Simulation summary

crystal; symmetry; system; functional; remark; result
Pb2ZrTiO6; R3m; Re on Ti's site; G0W0@r²SCAN + r²SCAN relaxation energies; "spin-orbit coupling matters here, and is left out; less sure for a partly filled d or f shell; a charge may not be stable; the host's gap is unsure; not converged with the cell's size; not checked against measurements"; E(3+/2+) - E_VBM 1.92 eV
MgZnO2; Pmc21; K on Mg's site, an ordered alloy; r²SCAN with HSE06 band edges + a polaron self-interaction correction; "the host's gap may be too narrow; this method missed its lab check"; "E(0/−) - E_VBM 1.42 eV; E_CBM - E(0/−) 2.45 eV"
cubic GaP; -; Re substituting for Ga, lowest-energy configuration for each charge state; DD-r²SCAN; not checked against measurements; "E(+/0) - E_VBM 0.41 eV; pressure coefficient of ε(+1/0) − E_V -15 meV/GPa; ∂(E_CBM − ε(+1/0))/∂P -3 meV/GPa"
wurtzite ZnO; P63mc; Re substituting for Zn, net magnetization 1 μB (q = +4), 2 μB (q = +3); HISS; "an unsure charge correction; this method missed its lab check"; "E(4+/3+) - E_VBM 0.30 eV; E_CBM - E(4+/3+) 3.16 eV"
monoclinic HfO2; P21/c; C substituting for O paired with Si substituting for Hf, O site type: 3 × Hf at mean 2.08 Å, spin polarization 1 μB at q = +3 and 0 μB at q = +2; r2SCAN; "it has rearranged away from the named sites; this method missed its lab check"; "E(3+/2+) - E_VBM 1.90 eV; E_CBM - E(3+/2+) 2.68 eV"
ferroelectric LiNbO3; R3c; Zr on Nb's site; r²SCAN with HSE06 band edges; "less sure for a partly filled d or f shell; the host's gap is unsure; this method missed its lab check"; "E(+/−) - E_VBM 1.17 eV; E_CBM - E(+/−) 3.86 eV"
Al7BN8; Cm; interstitial Pd, an ordered alloy; DD-RSH-CAM; "a lower state may be missing; less sure for a partly filled d or f shell; this method missed its lab check"; "E(4+/2+) - E_VBM 0.60 eV; E_CBM - E(4+/2+) 5.30 eV; E(2+/+) - E_VBM 1.18 eV; E_CBM - E(2+/+) 4.72 eV; E(+/0) - E_VBM 2.09 eV; E_CBM - E(+/0) 3.80 eV"
zinc-blende ZnSe; F-43m; Se monovacancy paired with a Zn monovacancy, lowest-energy configuration for each charge state; r2SCAN; not checked against measurements; "E(0/2−) - E_VBM 1.64 eV; pressure coefficient of ε(0/-2) − E_V -132 meV/GPa; ∂(E_CBM − ε(0/-2))/∂P 198 meV/GPa"
alpha-Al2O3; R-3c; Mg on Al's site next to Zr on Al's site, in its lowest form at each charge; r2SCAN; not checked against measurements; "E(0/−) - E_VBM 5.83 eV; pressure coefficient of ε(0/-1) − E_V 15 meV/GPa; ∂(E_CBM − ε(0/-1))/∂P 35 meV/GPa"
alpha-GaN; -; Mg substituting for Ga paired with Zn substituting for Ga, lowest-energy configuration for each charge state; DD-r²SCAN; "its two charges lie on unlike sites or axes; not checked against measurements"; "E(0/−) - E_VBM 0.47 eV; pressure coefficient of ε(0/-1) − E_V 1 meV/GPa; ∂(E_CBM − ε(0/-1))/∂P 36 meV/GPa"
alpha-quartz SiO2; P3221; S substituting for O paired with Sn substituting for Si, lowest-energy configuration for each charge state; HSE06; not checked against measurements; "E(+/0) - E_VBM 1.24 eV; pressure coefficient of ε(+1/0) − E_V 109 meV/GPa; ∂(E_CBM − ε(+1/0))/∂P -4 meV/GPa"
diamond (C); -; Pd at a substitutional site, net magnetization 1 μB (q = +1), 2 μB (q = 0); DD-r²SCAN; the spin is unsure; "E(+/0) - E_VBM 2.36 eV; E_CBM - E(+/0) 3.23 eV"